* GaF3(01-12) with one added GaF3 unit, reaction Ga(C2H5)2* + F* + C2H6(g) → Ga(C2H5)3* + HF(g) at the added Ga atom (originally bonded to 6 F), 2.01 nm² slab cell: RPBE//r2SCAN+rVV10 (remark: not checked against measurements; a state may be metastable) reaction energy of the ligand's uptake 2.12 eV
* fluorinated m-HfO2(-111) with 18.3 F/nm², reaction Hf(CO)* + CO(g) → Hf(CO)2* at a top Hf atom (originally bonded to 6 F; already out on the surface, 6.3 Å from its lattice site), rebuilt surface geometry, in-plane cell area 1.31 nm²: RPBE//r2SCAN+rVV10 (remark: not checked against measurements; a state may be metastable; the surface has many rebuilt forms, and lower ones may exist; the surface is metastable, as it has a lower form) reaction energy of the ligand's uptake -0.01 eV